Computed values

the study of a defect (r²SCAN, against HSE06's band edges, with one trapped carrier's self-interaction removed) run on orthorhombic lead zirconium oxide PbZrO₃ (Pbam), Na replacing Pb finished: defect's formation energy in mid-gap, under the growth that favours it = -0.35 eV
the study of a defect (r²SCAN+rVV10, against HSE06's band edges) run on orthorhombic tin oxide SnO (Pmn2₁), Li replacing Sn finished: defect's formation energy in mid-gap, under the growth that favours it = 0.82 eV